Computed values

Q: What does DFT-r2SCAN give for Ba4AgGe (C2/c)?
A: The volume is 44 A^3/atom.

Task: estimate the DFT-r2SCAN result for Sr2MgMoO6 (Fm-3m).
Answer: avg. Bader charge (Sr) 1.65 e, avg. Bader charge (Mg) 1.76 e, avg. Bader charge (Mo) 2.88 e and avg. Bader charge (O) -1.32 e